Simulation summary

WC gives neutral interstitial Li in monoclinic HfO8Ti2V (space group P2/m, #10) (simulation box of 24 atoms) a total spin moment per cell of 3 μ_B and a maximum spin magnetic moment on a single atom of 1.339 μ_B.
r2SCAN gives rhombohedral CaGeSi(11-20) (space group R3m, #160) (thickness t = 7.8 Å) a surface energy γ of 1.0 J m-2.
PBEsol predicts that P substituting for Si (next to 1 Ge and 3 Si) in GeSi3 (space group P3m1) (1 in 27) (remark: doubtful) has an energy of substitution of 0.2 eV.
PBEsol gives monoclinic Al9Rh2 (space group P21/c, #14) a formation energy of -0.5 eV per atom.
PBE predicts that monoclinic AgPS3(110) (space group C2/m, #12) (thickness t = 17.0 Å) has an average nearest-neighbor distance ⟨d_NN⟩ of 2.148 Å, a distance between the top and bottom atomic planes of the slab of 14.80 Å and a separation of the closest pair of atoms of 1.993 Å.
PBEsol predicts that rhombohedral KS2Y(11-20) (space group R-3m, #166) (thickness t = 8.1 Å) has a conduction band minimum below the vacuum level of 2.3 eV.
PBEsol predicts that monoclinic Co3Cu2(001) (space group C2/m, #12) (thickness t = 7.9 Å) has a workfunction of 4.5 eV.
PBE gives a neutral native Sb interstitial in pyrochlore NaO3Sb (simulation box of 40 atoms) a maximum host-atom displacement Δr_max of 2.383 Å.
r2SCAN gives trigonal C2Nb3V(11-20) (space group P3m1, #156) (thickness t = 9.3 Å) a surface energy γ of 3.1 J m-2.
r²SCANh gives rhombohedral Li8O6Sn (space group R-3, #148) a computed largest eigenvalue gap in the neighborhood of the Fermi level of 5.665 eV and a computed occupied-unoccupied gap of 5.665 eV.
revTPSS gives O incorporated on the B sublattice (site 6 of 8) in trigonal B8MoW3 (space group P3m1, #156) (doped with 12.5% oxygen) a D(E) averaged from about 0.4 eV below to about 0.4 eV above E_F of 0.309 states/eV per atom.
PBEsol predicts that a (010)-oriented slab of MoSi4W (~8 Å thick ({001} of the parent tetragonal lattice), outermost Si replaced by Al) has a workfunction of 3.3 eV.
r2SCAN predicts that a neutral P monovacancy in tetragonal BaP2Ru2 (space group I4/mmm, #139) (simulation box of 25 atoms) has a D(E) averaged from about 0.4 eV below to about 0.4 eV above E_F of 0.507 states/eV per atom.
PBE predicts that monoclinic GeNiPdSi(010) (space group P21/m, #11) (thickness t = 5.1 Å) (remark: doubtful: it includes the strain energy of another functional's geometry) has a surface energy γ of 1.3 J m-2.
PBEsol gives rutile-type F2V ((001) biaxial strain, ε_∥ = +0.5%) a maximum spin magnetic moment on a single atom of 2.688 μ_B.
PBE gives tetragonal BaSi2(110) (space group I41/amd, #141) (thickness t = 8.3 Å) a surface energy γ of 0.6 J m-2.
HSE06@PBE gives Mo substituting for W (site 2 of 2) in MgZnW2O8 (space group P2) (1 in 4) a computed largest eigenvalue gap in the neighborhood of the Fermi level of 4.625 eV and a computed occupied-unoccupied gap of 4.625 eV.
rev-vdW-DF2 predicts that the (100) face of ordoñezite (O6Sb2Zn) (thickness t = 9.4 Å) has an ionization energy of 8.4 eV.
PET-MAD-S 1.6 (machine-learned potential) predicts that cubic InMo3 (space group Fm-3m, #225) has a V/N of 17 A^3/atom.
PET-OMat-S (machine-learned potential) gives the (001) surface of FeGa3 (space group P42/mnm) (13.2 Å film) a surface energy γ of 1.5 J m-2.
HSE06@PBE predicts that an isolated sheet of monoclinic S2Se4Sn3 (space group C2/m, #12) (1-layer) has a computed energy gap of 1.8 eV.
GFN1-xTB (tight binding) gives cubic CGe3Si4 (space group P-43m, #215) a V/N of 19 A^3/atom.
PET-OMat-S (machine-learned potential) predicts that tetragonal AlCu(110) (space group P4/mmm, #123) (thickness t = 15.8 Å) has a surface energy γ of 1.2 J m-2.
LDA gives a neutral Al interstitial in Ga5AlN4As2 (space group P3m1) (36-atom cell, from the pure elements) (remark: doubtful: it includes the strain energy of another functional's geometry) a formation energy of 0.4 eV.